m-hafnium oxide, Pd_Hf center, total magnetization (μB): 1 for q = -3, 0 for q = -4
functional: HISS
remark: it has rearranged away from the named sites; this method missed its lab check
(-4/-3) CTL above the VBM: 5.79 eV
(-4/-3) CTL below the CBM: 0.79 eV